orthorhombic Cd4SSe2Te in No. 25, at 2 GPa
functional: PBEsol
a-axis lattice constant: 4.282 angstrom
b-axis lattice constant: 8.584 angstrom
c-axis lattice parameter: 6.030 angstrom
crystallographic density Dx: 5.748 g/cc
average nearest-neighbor distance ⟨dNN⟩: 2.577 angstrom
mean Cd-site bond distance (CN = 4): 2.625 angstrom